First-principles data

crystal, symmetry, method, theoretical density [g/cm³], energy relative to competing phases [meV per atom], atomisation energy per atom [eV atom⁻¹]
NaLaSn2(P2Se6)(P2S6), "P1, No. 1", r2SCAN meta-GGA, 3.94, 24, 3.59